Calculated properties

AlBN2, sheet by PBE (remark: doubtful: the cell and its end members may not have kept one structure) -> E_mix (reference: BN and AlN sheets of the same type) 291.8 meV/atom